Calculated properties

C_i migration in tetragonal Al2Cu (space group I4/mcm) (at the highest saddle for diffusion in three dimensions, C next to 2 Al and 2 Cu) was studied in DFT (r2SCAN), where its closest C-Al contact equals 1.90 Å, its closest C-Cu contact equals 2.07 Å, its d(C–nearest ideal Al site) equals 1.43 Å and its jump length λ of the carbon atom equals 2.30 Å.